Simulation summary

We ran r²SCAN on Au on In's site in zinc-blende InP (space group F-43m) (neutral, 2 unpaired electrons) and found that its nearest-neighbor Au–P distance is 2.41 Å and its gold–phosphorus separation for the 2nd through 4th closest neighboring phosphorus atoms is 2.46 Å.